DFT results

interstitial C atom close to the interface between SiO2 and 4H-SiC(1-100), on the amorphous SiO2 side of interface 2 at 1.2 Å, 1 C + 3 Si neighbours in the +2 state and 4 Si in the -2 state by HSE06 (remark: one site in one model; its rebonding leaves an atom further out short of a bond; the defect moves or rebonds away from this site; its depth differs with its charge) => total spin magnetization in charge state +2 0.00 Bohr magnetons, distance from the C atom to its nearest bonded neighbour, C, charge state +2 1.559 Å, intrinsic atomic orbital (IAO) partial charge of C in charge state +2 -0.79 e
an O vacancy with added S near the interface of amorphous Al2O3 on amorphous In3GaZn2O8, 0.4 Å into the amorphous Al2O3 from interface 1 by HSE06 (remark: one site in one model; the passivant doesn't stay bonded at the defect; its depth differs with its charge) => total spin magnetization in charge state +5 1 Bohr magnetons, S–O bond length, the shortest bond of the S atom, in charge state +5 1.521 Å, intrinsic atomic orbital (IAO) partial charge of S in charge state +5 1.28 e, highest Hirshfeld atomic spin density, on S, q = +5 0.56 Bohr magnetons
interstitial H near the interface of Al2O3 on cation-terminated In0.5Ga0.5As(001), 0.6 Å into the amorphous Al2O3 from interface 1, the upper cation-terminated (001) face of In0.5Ga0.5As against Al2O3, bonded to 1 O at charge +1, bonded to 1 O at charge -1 by HSE06 (remark: one site in one model) => total spin magnetization in charge state +1 0.00 Bohr magnetons, H–O bond length, the shortest bond of the H atom, in charge state +1 0.968 Å, intrinsic atomic orbital (IAO) partial charge of H in charge state +1 0.40 e
Si dangling bond (backed by two Si and one O) with B in place of the Si near the interface of HfO2/SiO2 on Si(001), 0.5 Å into the silicon from its lower (001) interface with SiO2 (interface 4) by HSE06 (remark: one site in one model) => total spin magnetization in charge state 0 0.00 Bohr magnetons, B–O bond length, the shortest bond of the B atom, in charge state 0 1.341 Å, intrinsic atomic orbital (IAO) partial charge of B in charge state 0 0.04 e
graphene (free-standing) with a divacancy whose 4 rim atoms are N instead of C, plus one Se atom, permeation TS by rev-vdW-DF2 on r²SCAN+rVV10 geometries (remark: the top is no saddle, but the path's highest minimum; the spin state depends on the k-mesh) => total magnetic moment μ_tot (spin contribution) 0.67 Bohr magnetons
O_i in the interfacial region of SiO2 on Si(111), interface 1, 0.7 Å deep in Si, 2 bonded Si neighbours when charged 0, 2 when charged -2 by HSE06 (remark: one site in one model; its rebonding leaves an atom further out short of a bond) => total spin magnetization in charge state -1 1 Bohr magnetons, O–Si bond length, the shortest bond of the O atom, in charge state -1 1.649 Å, intrinsic atomic orbital (IAO) partial charge of O in charge state -1 -0.93 e, highest Hirshfeld atomic spin density, on Si, q = -1 0.48 Bohr magnetons
H_i in the interfacial region of HfO2 on Si(001), 0.6 Å into a-HfO2 from interface 2, where HfO2 meets the lower (001) face of Si, +1 charge: 1 O neighbour(s), -1 charge: 1 Si neighbour(s) by HSE06 (remark: one site in one model) => total spin magnetization in charge state 0 1 Bohr magnetons, H–Si bond length, the shortest bond of the H atom, in charge state 0 1.498 Å, intrinsic atomic orbital (IAO) partial charge of H in charge state 0 -0.07 e, highest Hirshfeld atomic spin density, on Si, q = 0 0.30 Bohr magnetons
interstitial H atom close to the interface of amorphous HfO2 with single-layer WS2, 0.4 Å deep on the ML WS2 side of interface 1, +1 charge state bonded to 1 O, -1 charge state bonded to 1 Hf by HSE06+D3(BJ) (remark: one site in one model) => total spin magnetization in charge state 0 1 Bohr magnetons, H–S bond length, the shortest bond of the H atom, in charge state 0 1.415 Å, intrinsic atomic orbital (IAO) partial charge of H in charge state 0 0.02 e, highest Hirshfeld atomic spin density, on W, q = 0 0.51 Bohr magnetons
O-site N near the a-Al2O3/a-InGaZn4O7 interface, site in the amorphous Al2O3 film, 0.0 Å off interface 1, bonds to 2 aluminum and 2 zinc by HSE06 (remark: one site in one model) => total spin magnetization in charge state 0 1 Bohr magnetons, N–Al bond length, the shortest bond of the N atom, in charge state 0 1.920 Å, intrinsic atomic orbital (IAO) partial charge of N in charge state 0 -1.06 e, highest Hirshfeld atomic spin density, on N, q = 0 0.69 Bohr magnetons
Zn on Si's site near the interface of pseudomorphic Si0.75Ge0.25 on Si(001), 2.0 Å into Si from interface 1, 4-fold Si-coordinated site by HSE06 (remark: one site in one model) => total spin magnetization in charge state -2 0.00 Bohr magnetons, Zn–Si bond length, the shortest bond of the Zn atom, in charge state -2 2.351 Å, intrinsic atomic orbital (IAO) partial charge of Zn in charge state -2 1.26 e
Hf-site Si near the a-HfO2/a-InGaZn4O7 interface, 1.0 Å deep in the a-HfO2 layer measured from interface 1, bonded to 7 O by HSE06 (remark: one site in one model) => total spin magnetization in charge state 0 0.00 Bohr magnetons, Si–O bond length, the shortest bond of the Si atom, in charge state 0 1.625 Å, intrinsic atomic orbital (IAO) partial charge of Si in charge state 0 1.71 e
O vacancy near an interface of the Hf0.5Zr0.5O2/SiO2/Si(001) stack, 0.1 Å into the amorphous Hf0.5Zr0.5O2 from interface 2, the first interface of SiO2 with Hf0.5Zr0.5O2, at a site bonded to 1 Si + 2 Zr by HSE06 (remark: one site in one model) => total spin magnetization in charge state -1 1 Bohr magnetons, shortest distance between neighboring atoms across the vacancy, Si-Zr, charge state -1 2.76 Å, highest Hirshfeld atomic spin density, on Zr, q = -1 0.27 Bohr magnetons
an N dangling bond (backed by three Ga) near the interface of Si3N4 on GaN(1-100), 1.1 Å into the GaN from interface 2 by HSE06 (remark: one site in one model) => total spin magnetization in charge state 0 1 Bohr magnetons, N–Ga bond length, the shortest bond of the N atom, in charge state 0 1.894 Å, intrinsic atomic orbital (IAO) partial charge of N in charge state 0 -0.59 e, highest Hirshfeld atomic spin density, on N, q = 0 0.73 Bohr magnetons
oxygen vacancy (V_O) close to the interface of SnO(001) with amorphous Al2O3, 1.5 Å deep in the a-Al2O3 layer measured from interface 2, bonded to 3 Al by HSE06+D3(BJ) (remark: one site in one model) => total spin magnetization in charge state +2 0.00 Bohr magnetons, smallest Al-Al interatomic distance across the vacant site (charge state +2) 3.37 Å
interstitial O near the interface of SiO2 on Si0.75Ge0.25(001) strained to Si, 0.8 Å into the Si0.75Ge0.25 from interface 2, bonded to 2 Si at charge 0, bonded to 2 Si at charge -2 by HSE06 (remark: one site in one model) => total spin magnetization in charge state 0 0.00 Bohr magnetons, O–Si bond length, the shortest bond of the O atom, in charge state 0 1.613 Å, intrinsic atomic orbital (IAO) partial charge of O in charge state 0 -0.91 e
Ga-site Cu near the a-Al2O3/a-InGa3Zn2O8 interface, 0.4 Å deep in the a-InGa3Zn2O8 layer measured from interface 1, bonded to 4 O by HSE06 (remark: one site in one model; its depth differs with its charge) => total spin magnetization in charge state +3 1 Bohr magnetons, Cu–O bond length, the shortest bond of the Cu atom, in charge state +3 1.804 Å, intrinsic atomic orbital (IAO) partial charge of Cu in charge state +3 1.38 e, highest Hirshfeld atomic spin density, on O, q = +3 0.53 Bohr magnetons
interstitial Mo inside the layer in free-standing monolayer MoSi2N4 by HSE06 (remark: the same atoms are lower as another defect; such sites, shapes and spins missed their lab check) => net magnetic moment from spin at q = +2 0.0 Bohr magnetons, net magnetic moment from spin at q = +1 1 Bohr magnetons, net magnetic moment from spin at q = 0 0.0 Bohr magnetons, net magnetic moment from spin at q = -1 1 Bohr magnetons
oxygen interstitial close to the amorphous HfO2/amorphous In3GaZn2O8 interface, in In3GaZn2O8 (amorphous), d = 4.3 Å from interface 2, bonded neighbours 2 In + 2 Zn and 3 In + 1 Zn in charge states +2 and -2, respectively by HSE06 (remark: one site in one model) => total spin magnetization in charge state -2 0.00 Bohr magnetons, O–In bond length, the shortest bond of the O atom, in charge state -2 2.072 Å, intrinsic atomic orbital (IAO) partial charge of O in charge state -2 -0.95 e
hydrogen interstitial close to the amorphous La2O3/amorphous SiO2 interface, 3.0 Å deep in the a-La2O3 layer measured from interface 2, with bonds to 1 La and 1 O when charged +1, and to 3 La when charged -1 by HSE06 (remark: one site in one model; its depth differs with its charge) => total spin magnetization in charge state -1 0.00 Bohr magnetons, H–La bond length, the shortest bond of the H atom, in charge state -1 2.267 Å, intrinsic atomic orbital (IAO) partial charge of H in charge state -1 -0.25 e
V_N–2F complex near the interface of SiO2 on the polar Al0.25Ga0.75N faces, 1.3 Å deep in Al0.25Ga0.75N, measured from interface 1, its cation face (0001) adjoining SiO2 by HSE06 (remark: one site in one model; its depth differs with its charge) => total spin magnetization in charge state -3 0.00 Bohr magnetons
As at the Ga site near the GaAs(110) interface with HfO2 on top, in GaAs, 4.9 Å off interface 2, lower face (110) of GaAs against HfO2, bonded to 4 As by HSE06 (remark: one site in one model) => total spin magnetization in charge state -1 1 Bohr magnetons, distance from the As atom to its nearest bonded neighbour, As, charge state -1 2.464 Å, intrinsic atomic orbital (IAO) partial charge of As in charge state -1 0.09 e, highest Hirshfeld atomic spin density, on As, q = -1 0.27 Bohr magnetons
an O vacancy with added H near the interface of amorphous HfO2 on amorphous SiO2 (model 2), 0.3 Å into the amorphous HfO2 from interface 1 by HSE06 (remark: one site in one model) => total spin magnetization in charge state +1 0.00 Bohr magnetons, H–Si bond length, the shortest bond of the H atom, in charge state +1 1.491 Å, intrinsic atomic orbital (IAO) partial charge of H in charge state +1 -0.23 e